Computed values

clean (111) surface of iridium, band of the antisymmetric N-H stretch of NH2 bonded to two Ir (2 modes per cell) at the reacting site after the step N2H4 → NH2* + NH2* (N2H4 dissociates at its N-N bond), slab model with a cell area of 1.0 nm² by DFT (PBEsol) (remark: such values missed their lab check in r2SCAN+rVV10; the product may have lower forms) -> intensity-weighted mean harmonic frequency 3424 cm^-1
gaseous Ru(CO)3(NCMe), name: (acetonitrile)tricarbonylruthenium by G0W0@ωB97X-D3(BJ)//ωB97X-D3(BJ) (remark: not checked against measurements) -> binding energy of occupied level 13, counted from the highest, with levels of like energy grouped 18.0 eV, binding energy of occupied level 14, counted from the highest, with levels of like energy grouped 18.2 eV, binding energy of occupied level 15, counted from the highest, with levels of like energy grouped 18.5 eV, binding energy of occupied level 16, counted from the highest, with levels of like energy grouped 26.0 eV, binding energy of occupied level 17, counted from the highest, with levels of like energy grouped 30.0 eV, binding energy of occupied level 18, counted from the highest, with levels of like energy grouped 33.7 eV
single hafnium adatom at an A-type step, with its square microfacet, on Pd(111) by RPBE (remark: the same calculation in r2SCAN+rVV10 missed its lab check on barriers; the adatom is metastable, as it's lower once it enters or rearranges the surface; the slab's magnetism may be an artefact) -> terrace migration energy for hopping, upper terrace 0.070 eV, energy barrier for hops parallel to the step, at its lower edge 0.604 eV, energy barrier for an adatom at the upper step edge to hop down to the lower terrace 1.299 eV, ES barrier for descent by hopping, E_saddle(step) − E_saddle(terrace) 1.228 eV, step-descent barrier by exchange, from the upper step edge 0.185 eV, excess energy of the exchange-descent transition state over the terrace-diffusion transition state 0.114 eV
4H-SiC, substitutional Be impurity at the Si site adjacent to F at an interstitial site (Be(Si)–Fᵢ), 4H polytype, charge 0, spin 1/2, on the hexagonal site of Si, about Cs symmetry, nucleus: Si with 4 C at 1.88 to 1.89 Å, 4.54 Å from the atom with the most spin by r2SCAN on HSE06 geometries (remark: the isotropic part lacks core polarization) -> ²⁹Si a_iso -9.22 MHz, silicon-29 dipolar hyperfine coupling constant (A∥ − A_iso)/2 -1.80 MHz
tetragonal W₂N (I4₁/amd, No. 141), isolated [110] wire in vacuum, 0.55 nm in diameter,, 12 atoms per unit cell, composition W₈N₄ by RPBE on rescaled r2SCAN geometries (remark: not checked against measurements; partly reconstructed from the ideal cut) -> energy per atom relative to the bulk crystal at 0 K 1.264 eV/atom, effective surface energy γ_eff at 0 K (excess energy per nominal area) 2.27 J m-2
SiH₃CH₃* → CH₃* + SiH₃* on NiSi₂(111) with Si termination and a PF₃ precoverage of 1.7 per nm², periodic surface cell of 1.15 square nanometres by optB88-vdW//rev-vdW-DF2 (remark: the same calculation in rev-vdW-DF2 missed its lab check on clean surfaces' barriers; it binds differently on the clean surface) -> difference in gas-referenced transition-state energy between the covered and clean surfaces (covered − clean) -0.08 eV
cubic Al (Fm3̄m, No. 225), Ti on one Al site paired with F displaced from the center of a second, vacant Al site, 108-site supercell, pair separation 3.52 Å, lattice-site separation 3.99 Å, 2 common host neighbors, F coordinated by 3 Al by RPBE on rescaled r2SCAN geometries (remark: the same calculation in r2SCAN missed its lab check on indium's pairs in Cu and Ag; may include binding to the vacancy beside F; the interaction reaches far, so further shells and periodic images may matter; may not be converged with the k-mesh) -> Eb (positive if bound) 0.087 eV
the aqueous cleavage of the Si-O bond of SiF3-OSi(OH)3 (a cluster model of SiO2) by H3PO4, 1 further explicit water, etchant at 1 mol/L, associative path by ωB97M-V/SMD//B3LYP-D4 (remark: this method missed its lab check; no saddle was found, so a constrained structure stands in for it) -> Gibbs free energy of the first transition state (Si-O bond formation) relative to the separated reactants at 25 °C 17.5 kJ/mol
alpha-MoTe₂, H at an interstitial site (Hᵢ) by DD-RSH-CAM (remark: this method missed its lab check) -> ε(+/0) − Ev 0.72 eV, Ec − ε(+/0) 0.42 eV
SiI3N(C(CH3)(NCH(CH3)2))(CH(CH3)2) adsorbed on Ni/Si-terminated NiSi(010) (axes b < a < c) by detailed balance with unit sticking on r2SCAN+rVV10//rev-vdW-DF2 (remark: the same calculation in rev-vdW-DF2 missed its lab check on binding energies; the surface itself rearranges; a lower, chelated state may have been missed) -> log10(k_des/s⁻¹) at 200 °C 8.4, log10(k_des/s⁻¹) at 300 °C 10.1, log10(k_des/s⁻¹) at 400 °C 11.3
tetragonal MoSi₂ (I4/mmm, No. 139), V_Mo–Cl complex by PBEsol on rescaled r2SCAN geometries (remark: not checked against measurements) -> log10 of the vacancy concentration per host atom required to trap 50% of the Cl at 100 °C -75.4, log10 of the vacancy concentration per host atom required to trap 50% of the Cl at 400 °C -42.0, log10 of the vacancy concentration per host atom required to trap 50% of the Cl at 800 °C -26.5
CdF₂ (111), reaction Cd* + F* + Sn(acac)2(g) → Cd(acac)* + SnF(acac)(g) at a top Cd atom (originally bonded to 7 F), in-plane supercell area: 1.50 nm2 by r2SCAN+rVV10 (remark: not checked against measurements) -> reaction energy of the ligand's uptake -0.27 eV
NH₂* on rutile GeO₂(110) fluorinated with 5.6 on-top and 5.6 bridging F per nm², intact molecule, surface coverage 0.93 nm^-2 by RPBE-D3//r2SCAN+rVV10 (remark: not checked against measurements; depends on the slab's thickness) -> adsorption energy, defined as E(adsorbate/surface) − E(surface) − E(free adsorbate) -0.22 eV
bare β-Si3N4(0001), band of the C-H stretch of CH3 bonded to N (the lower in wavenumber of 2 such; one mode per cell) at the reacting site after the step SiMe3(NMe2) → SiMe3* + NMe2*, 1.5 nm² cell by DFT (PBEsol) (remark: not checked against measurements; the product may have lower forms; rough, from few k-points) -> IR intensity per cell summed over both in-plane directions 160 km/mol
amorphous In-Ga-Zn oxide (In:Ga:Zn = 1:1:4), O atom (bonded to 1 In and 3 Zn; 2.75 Å from the defect) at an O vacancy holding one H (charge +1; as H on metal; the missing O was bonded to 1 In and 3 Zn; nearest metals Zn at 1.8 Å, Zn at 1.8 Å, Zn at 2.0 Å, In at 2.4 Å and Ga at 3.6 Å) by HSE06 on r2SCAN geometries (remark: such values missed their lab check; a learned potential made the glass) -> ¹⁷O quadrupolar coupling constant C_Q 4.13 MHz
cubic Y₂O₃, substitutional N impurity at the O site adjacent to an O vacancy defect (N(O)–Vac(O)), most stable configuration on the diffusion path by hybrid DFT (HSE06) (remark: a rival form or path lies close; not checked against measurements) -> relaxation volume at charge -1, Fermi level at the top of the valence band 5.4 Å3, V_rel (q = -1, EF = CBM) 0.8 Å3
amorphous In-Ga oxide (In:Ga = 1:5), Ga atom (bonded to 4 O; 2.46 Å from the defect) at an O vacancy holding two H (charge +2; as one H on metal and a hydroxyl; the missing O was bonded to 1 In and 2 Ga; nearest metals Ga at 1.8 Å, Ga at 1.9 Å, In at 2.5 Å, Ga at 3.2 Å and Ga at 3.6 Å) by DFT (r2SCAN) (remark: not checked against measurements; a learned potential made the glass; without the cell's charged background, about 0.2 eV higher per unit of positive charge; with the core hole its sign may differ) -> Ga 1s XPS binding energy shift (initial-state approximation) referenced to the mean of all Ga sites in the defect-free film 0.27 eV, Ga 1s binding energy shift without final-state effects, relative to the same atom in the absence of the defect 0.77 eV
Mo(CO)6 adsorbed on fluorinated rutile TiO2(110), with 5.2 terminal F and 5.2 bridging F per nm², coverage 0.87 per nm², intact by RPBE-D3//r2SCAN+rVV10 (remark: not checked against measurements; the gap nearly closes, so it's sensitive to the cell and method; depends on the slab's thickness; the surface is metastable, as it has a lower form) -> adsorption energy, defined as E(adsorbate/surface) − E(surface) − E(free adsorbate) -0.45 eV
an O vacancy with added F near the interface of amorphous SiO2 on amorphous InGaZnO4, 0.1 Å into the amorphous SiO2 from interface 2 by HISS (remark: one site in one model; a metastable level in HSE06; the glass itself may hold the carrier; the same calculation in HSE06 missed its lab check) -> defect level (0/-1) above EV of a-InGaZnO₄ 2.81 eV
gaseous HfCl(OMe), name: chloro(methoxo)hafnium by binary-encounter-Bethe (BEB) theory on G0W0 levels//ωB97X-D3(BJ) (remark: not checked against measurements; the spin-orbit correction may lower a closed shell slightly too much) -> total electron-impact ionization cross section Q_ion(50 eV) 13.3 Å², total electron-impact ionization cross section Q_ion(70 eV) 13.7 Å², total electron-impact ionization cross section Q_ion(100 eV) 13.1 Å², total electron-impact ionization cross section Q_ion(200 eV) 10.2 Å², total electron-impact ionization cross section Q_ion(500 eV) 5.93 Å², total electron-impact ionization cross section Q_ion(1000 eV) 3.58 Å²
amorphous Al₂O₃/amorphous SiO₂ heterostructure, O atom (bonded to 4 Al at 1.82 to 1.99 Å; 4.8 Å from the defect's centre; 1.6 Å into the amorphous Al2O3 from the interface) at an O vacancy with added 2 F (charge 0; 1.8 Å into the amorphous Al2O3 from the interface) in a stack by HSE06 ΔSCF (remark: atoms' shifts narrowly missed their lab check; one small model of the interface; includes a wider rearrangement of the stack) -> O 1s BE shift (reference: mean peak position inside the amorphous Al₂O₃, defect absent) 0.35 eV
gaseous BeI, name: beryllium monoiodide by binary-encounter-Bethe (BEB) theory on G0W0 levels//ωB97X-D3(BJ) (remark: not checked against measurements) -> total electron-impact ionization cross section Q_ion(10 eV) 0.217 Å², total electron-impact ionization cross section Q_ion(12 eV) 1.12 Å², total electron-impact ionization cross section Q_ion(15 eV) 2.81 Å², total electron-impact ionization cross section Q_ion(20 eV) 4.85 Å², total electron-impact ionization cross section Q_ion(30 eV) 6.99 Å², total electron-impact ionization cross section Q_ion(50 eV) 7.92 Å²
SH/H-terminated Ge(100)-(2×1) (one of each per dimer, all SH on the same side of the dimer row), band of the antisymmetric C-H stretch of CH3 bonded to N (the lower in wavenumber of 2 such; 9 modes per cell) at the reacting site after the step S-H* + Hf(NMe2)4 → S-Hf(NMe2)3* + HNMe2, slab model with a cell area of 1.3 nm² by r2SCAN+rVV10 (remark: not checked against measurements; the product may have lower forms) -> IR intensity per cell from the dynamic dipole normal to the surface 130 km/mol
non-crystalline In–Ga–Zn oxide with [In]:[Ga]:[Zn] = 2:1:2, O atom (bonded to 3 In; 3.07 Å from the defect) at an O vacancy holding one H (charge +1; as H on metal; the missing O was bonded to 1 Ga and 3 Zn; nearest metals Zn at 2.0 Å, Zn at 2.2 Å, Ga at 2.3 Å, Zn at 2.7 Å and Zn at 3.3 Å) by DFT (r2SCAN) (remark: such values missed their lab check; a learned potential made the glass) -> ¹⁷O quadrupolar coupling constant C_Q 2.70 MHz, quadrupole asymmetry parameter η 0.25
a-Nb₂O₅, reaction Nb-O + HBr → Nb-Br + H-O of one molecule with one Nb-O bond, attack at Nb 6-fold coordinated by O, leaving O 3-fold coordinated by Nb at 100° and 103° to the reacting bond, one 2.15 Å bond chosen for low product energy by r2SCAN on r2SCAN+rVV10 geometries (remark: the same calculation in r2SCAN+rVV10 missed its lab check on reaction energies; a learned potential made the glass; other bonds change too; the search is unsure in glasses with a metal; the molecule splits at another bond first; the attacked bond doesn't fully break) -> reaction energy relative to the gas-phase molecule and the pristine glass (negative = exothermic) -0.36 eV
N₂H₄* → 2 NH₂* on CH₂CHCHCH₂-precovered Mo(110) (1.8 CH₂CHCHCH₂/nm²), periodic surface cell of 1.12 square nanometres by RPBE//rev-vdW-DF2 (remark: not checked against measurements; the layer has a lower arrangement that the search missed) -> surface reaction energy ΔE, each adsorbate in its own cell -2.87 eV
non-crystalline In–Ga–Zn oxide with [In]:[Ga]:[Zn] = 2:3:1, O atom (neighbours Ga at 1.95 Å (which has 5 O), Zn at 1.99 Å (4 O), In at 2.13 Å (6 O); 3.48 Å from the defect) at an O vacancy (charge 0; the missing O was bonded to 1 In and 2 Ga; nearest metals In at 1.4 Å, Ga at 2.0 Å, Ga at 2.5 Å, Zn at 3.5 Å and Ga at 3.5 Å) by LAK with a full core hole on r2SCAN geometries (remark: such values missed their lab check; a learned potential made the glass) -> change in oxygen K-edge X-ray absorption onset energy from that of the same atom without the defect -0.23 eV, O K-edge XAS centroid shift vs. the same atom in the defect-free structure 0.11 eV
first saddle point on the aqueous pathway for Si-Si bond cleavage in SiF₃-Si(OH)₃ (Si cluster model) by HF, 3 further explicit waters, etchant at 1 mol/L, associative path; at this point: Si-F forms, Si-O forms and H transfer by ωB97M-V/SMD//B3LYP-D4 -> Wiberg bond order between the central Si and the leaving Si 0.81, charge of the central Si in Knizia's intrinsic atomic orbital scheme 1.55 e, intrinsic atomic orbital (IAO) charge of the departing silicon 1.47 e
outward diffusion of O at the Si-terminated C49-TiSi2(021) surface, axes a < c < b, 1.2 O atoms/nm², from its most stable site 2.37 to 4.73 Å deep to that up to 2.37 Å deep by rev-vdW-DF2 (remark: not checked against measurements; the real surface would probably be partly covered by its own adatoms) -> effective barrier for the overall process, ZPE not included 0.43 eV, ZPE correction to the activation energy -0.02 eV, rate prefactor ν at 300 °C 7.2e+12 s⁻¹
layered hexagonal (held flat) ZnS with Cd on 25% of the cation sites, stress-free, one quasi-random Zn36Cd12S48 cell by HSE06 on r2SCAN+rVV10 geometries (remark: not checked against measurements) -> relative energy (wurtzite phase = 0) 301.2 meV per formula unit
LaF₃ (0001), reaction La(CF3COO)2* + F* → La vacancy + LaF(CF3COO)2(g) at a top La atom (originally bonded to 9 F), in-plane supercell area: 1.33 nm2 by r2SCAN+rVV10 (remark: not checked against measurements) -> etch product desorption energy 6.57 eV
Cu substituting for Si at the coincidence interface of tetragonal MoSi₂(110) with O-terminated α-quartz SiO₂(0001), substitutional at the Si site under greatest compression, 1.59 nm² per solute, 9:7 supercell matching, rotation 19°, in-plane strain in SiO₂ of 4.4% and 4% by DFT (r2SCAN) (remark: not checked against measurements; an idealized interface, with no sites tried inside the SiO2; the partner has distorted) -> energy of the segregated solute minus that of the solute on a substitutional site in bulk MoSi₂ 1.72 eV